Computed values

RPBE run on Pd3Si-terminated Fe2P-type Pd2Si(0001) / 2.8 O atoms per nm² / Pd3Si2-terminated Fe2P-type Pd2Si(0001) junction, listed from the bottom up, close-packed rows parallel, the two leads aligned (remark: the same calculation in r2SCAN missed its lab check; an idealized interface; the parted faces rebuild; a lower structure may exist) finished: W_sep,min = 1.73 J/m^2
LDA on r²SCAN+rVV10 geometries run on freestanding corundum-type Al₂O₃ (α phase, R3̄c) nanosheet with (0001) faces and a thickness of 8 cation layers, indexed on a 4.8 × 4.8 × 13.0 Å cell, in-plane lattice relaxed, with areas as cut, bare (remark: not checked against measurements) finished: surface energy σ (mean of both faces) = 2.01 J/m^2, energy relative to the bulk α (corundum, R-3c) phase = 306.3 meV per cation, absolute difference in E_vac between the top and bottom surfaces = 0.00 eV
one-shot HSE06 on r²SCAN+rVV10 orbitals and geometries run on a free-standing (100) film of 8 cation layers cut from tetragonal (P42/nmc) ZrO2, indexed on a 3.6 × 3.6 × 5.2 Å cell, with 5 H2O taken up on each face per 37 Å² cell (remark: not checked against measurements; some molecules are loosely bound and turn easily; sensitive to the arrangement of H; the k-mesh can miss a band edge) finished: average bulk-based EA of the two surfaces = 1.02 eV
rev-vdW-DF2 run on CHC adsorbed on Si-terminated TiSi(210) (axes b < c < a) finished: shortest C–Si bond length between adsorbate and surface = 1.78 Å, shortest C–Ti bond length between adsorbate and surface = 2.17 Å, intramolecular C–C bond length of the adsorbed species = 1.37 Å, C–H bond length in the adsorbate = 1.10 Å
ωB97M-V/SMD//B3LYP-D4 with 12 explicit outer waters run on the aqueous equilibrium [NbOCl(OH)3(H2O)]⁻ + Cl⁻ + H⁺ ⇌ [NbOCl2(OH)2(H2O)]⁻ + H2O (remark: not checked against measurements, and ωB97M-V/SMD's mean absolute error on binding constants is 1.8 log units) finished: log Keq at 25 °C = -1.8, standard free energy of reaction (ΔG°_r, 25 °C) = 10.3 kJ mol⁻¹
DD-PBE0 run on a-In-Zn-O (In:Zn = 2:1) containing an H_i defect, 168-atom sample no. 1, Fermi level at the conduction band minimum, against ½H2 (remark: a learned potential made the glass; not checked against measurements) finished: formation energy of the most favorable site in the +1 charge state = -1.17 eV, formation energy at the most stable site in charge state -1 (hydride only at charge -1) = 0.80 eV
r²SCAN on HSE06 geometries run on 4H-silicon carbide, Ni on the Si site, 4H polytype, charge +1, spin 1/2, on the hexagonal site of Si, about Cs symmetry finished: total net spin on carbon atoms = 0.39 electrons, total net spin on nickel atoms = 0.53 electrons, total net spin on silicon atoms = 0.08 electrons
RPBE on r²SCAN+rVV10 geometries run on a shorted capacitor of wurtzite AlN (0001) between Ru(0001) electrodes, 6 cation planes thick, hcp Ru strained to fit the film, abrupt single-domain model (remark: the same calculation in HSE06 missed its lab check; the film is so thin that its interfaces distort its middle; sensitive to the k-mesh) finished: electron Schottky barrier height with polarization pointing away from the interface = 2.62 eV, conduction-band offset from the electrode Fermi level (P toward the interface) = 2.80 eV, p-type SBH (polarization away from the interface) = 1.72 eV, hole SBH at the interface on the head side of the polarization vector = 1.55 eV
transition-state theory on optB88-vdW//r²SCAN+rVV10 run on clean (101̄0) facet of Ru, H2 adsorbed, 0.92 nm² cell (remark: not checked against measurements; its electronic state is in doubt; r2SCAN+rVV10's magnetism here may be an artefact; the adsorbed molecule has a nearly broken bond) finished: activation energy for molecular desorption from the Arrhenius equation at 250 °C = 0.47 eV, log10(k_des/s⁻¹) for molecular desorption at 150 °C = 8.9, log10(k_des/s⁻¹) for molecular desorption at 250 °C = 10.0, log10(k_des/s⁻¹) for molecular desorption at 350 °C = 10.7, log10(k_des/s⁻¹) for molecular desorption at 450 °C = 11.2
rev-vdW-DF2 run on SiH(CH₃)₂ adsorbate on Ir(111) (remark: some starts fell apart, so it may be short-lived) finished: shortest Si–Ir bond length between adsorbate and surface = 2.42 Å, C–Si bond length in the adsorbate = 1.89 Å, Si–H bond length in the adsorbate = 1.51 Å
ωB97M-V/C-PCM//B3LYP-D4 run on the aqueous cleavage of the B-O bond of B(OH)2-OPO(OH)2 (a cluster model of borophosphosilicate glass) by OH⁻, 3 further explicit waters, etchant at 1 mol/L, associative path (remark: this method missed its lab check; in ωB97M-V/SMD it lies below a neighboring minimum, so is no barrier from that side) finished: ΔG‡(TS2, H transfer) measured from the separated reactants at 25 °C = -79.9 kJ mol⁻¹
r²SCAN+rVV10 run on otherwise H-passivated (111) surface of Si, band of the symmetric Si-Cl stretch of Cl bonded to Si (mixed with the Si-Si stretch of SiH bonded to two Cl and Si; one mode per cell) at the reacting site after the step SiH2Cl2(g) → SiHCl2* + H* (at two neighbouring top atoms (bare Si and bare Si)), 1.2 nm² cell (remark: not checked against measurements; this method's intensities are noisy on Si and Ge, and weak ones by twofold or more; the product may have lower forms) finished: IR intensity per cell with the field normal to the surface = 21 km/mol
ωB97M-V//ωB97X-D3(BJ) run on pre-reaction complex of the gas-phase ligand exchange TaF₅ + AlH(CH₃)₂ → TaHF₄ + Al(CH₃)₂F, singlet (remark: not checked against measurements) finished: enthalpy minus the summed enthalpies of the isolated reactants, all at 298 K = -106.8 kJ mol⁻¹
r²SCAN+rVV10 run on stack of 4 MoSe₂ monolayers arranged as AbA CaC AcA CaC, sites lettered from the bottom, anions in capitals (remark: not checked against measurements) finished: E_VBM(Γ) − E_vac (top side) = -5.246 eV, layer 1 character of the valence-band maximum (bottom layer = 1) = 14 %, layer 2 character of the valence-band maximum (bottom layer = 1) = 43 %, layer 3 character of the valence-band maximum (bottom layer = 1) = 35 %, layer 4 character of the valence-band maximum (bottom layer = 1) = 8 %, CBM at 0.56 of Γ→K vs. vacuum (top surface) = -4.129 eV
r²SCAN+rVV10 run on polar orthorhombic (Pca21) HfO₂ with Mg on 6.25% of the cation sites and Ta on 12.5% of the cation sites, stress-free, one quasi-random Hf26Ta4Mg2O64 cell, single domain, axis 1 the long one and 3 along the polarization as counted from fluorite (remark: not checked against measurements) finished: C44 = 92 GPa, C55 = 90 GPa, C66 = 132 GPa
transition-state theory on r²SCAN+rVV10 run on a-Si₃N₄ slab terminated by NH₂ (4.3 nm⁻²) and NH (4.3 nm⁻²), reaction NH2* + CF3COOH → O2CCF3* + NH3, 1.16 nm² cell, gas at 10 Pa (remark: this method missed its lab check on sticking probabilities; its edge-sharing tetrahedra may be unusually reactive; one patch of a glass that a learned potential made; the slab has a lower form) finished: base-10 logarithm of the per-site net rate in s⁻¹ at 150 °C, assuming no competing reactions = 2.5, base-10 logarithm of the per-site net rate in s⁻¹ at 250 °C, assuming no competing reactions = 1.9, base-10 logarithm of the per-site net rate in s⁻¹ at 350 °C, assuming no competing reactions = 1.5, base-10 logarithm of the per-site net rate in s⁻¹ at 450 °C, assuming no competing reactions = 1.2
r²SCAN-D4//ωB97X-D3(BJ) run on the gas-phase dissociation GaH2(OtBu) → GaH2 + OtBu (remark: not checked against measurements) finished: BDE at 0 K = 3.88 eV
TASK run on near-interface Ge vacancy in a pseudomorphic Si₀.₅Ge₀.₅/Si(001) heterostructure, 3.5 Å into the Si0.5Ge0.5 from interface 1, at a site bonded to 2 Ge + 2 Si (remark: one site in one model; a nearby site is lower; a lower state of another sort isn't counted; the same calculation in HSE06 missed its lab check) finished: effective Hubbard correlation energy U of the defect at charge -1 = 0.04 eV
ωB97M-V//ωB97X-D3(BJ) run on gas-phase dissociation GaCl3(NMe3) → GaCl2(NMe3) + Cl (remark: not checked against measurements) finished: BDE at 0 K = 4.56 eV
transition-state theory on ωB97M-V//PBE0-D3(BJ) run on gas-phase reaction Ru(EtCp)(dmpd) + HF → Ru(EtCp)F + Hdmpd, dmpd: 2,4-dimethylpentadienyl (remark: not checked against measurements; the saddle lies below the separated products; unsure, as CCSD(T) disagrees; the barrier from the reactants' complex may be much higher) finished: log10 of the effective first-order rate constant in s⁻¹ for 100 Pa of coreactant at 200 °C = -6.4, log10 of the effective first-order rate constant in s⁻¹ for 100 Pa of coreactant at 300 °C = -4.0, log10 of the effective first-order rate constant in s⁻¹ for 100 Pa of coreactant at 400 °C = -3.0
transition-state theory with Eckart tunneling on PBE0-D3(BJ)//ωB97X-D3(BJ) run on silyl-transfer reaction TaCl₅ + Si₂Cl₆ → Ta(SiCl₃)Cl₄ + SiCl₄ in the gas phase (remark: not checked against measurements; a far lower saddle may exist) finished: log₁₀[k∞(100 °C)/(cm³ molec⁻¹ s⁻¹)] = -39.4, log₁₀[k∞(200 °C)/(cm³ molec⁻¹ s⁻¹)] = -34.4, log₁₀[k∞(300 °C)/(cm³ molec⁻¹ s⁻¹)] = -31.1, log₁₀[k∞(400 °C)/(cm³ molec⁻¹ s⁻¹)] = -28.8
r²SCAN+rVV10 run on amorphous SiO2 with 4.1 OH per nm², band of the symmetric C-H stretch of CH3 bonded to N (3 modes per cell) at the reacting site after the step O-H* + Hf(NEtMe)4 → O-Hf(NEtMe)3* + HNEtMe, 1.5 nm² cell (remark: one small patch, and a learned potential made the glass; the product may have lower forms) finished: average bond length for the stretching mode = 1.099 Å, Cartesian harmonic force constant k coupling the two atoms along their bond = 28.0 eV/Å²
LDA run on lutetium-doped wurtzite AlN (8.33% of cation sites), (0001) film at -1% biaxial strain, one quasi-random Al44Lu4N48 cell, uniform polarization reversal through the layered hexagonal structure (remark: the same calculation in r2SCAN+rVV10 missed its lab check; real films switch at far lower fields) finished: forward intrinsic coercive field (maximum-slope estimate from the switching path) = 38.1 MV/cm, intrinsic coercive field from the maximum slope of the switching path, backward = 38.1 MV/cm
rev-vdW-DF2 run on Ni(CO)4 adsorbed on Al/Ni-terminated NiAl(110) precovered with 2.1 C2H5 per nm², 0.94 nm² cell (remark: this method missed its lab check on clean surfaces; an adsorbed state may be short-lived; it binds differently on the clean surface) finished: change in adsorption energy relative to the clean surface (positive = weaker binding) = -1.14 eV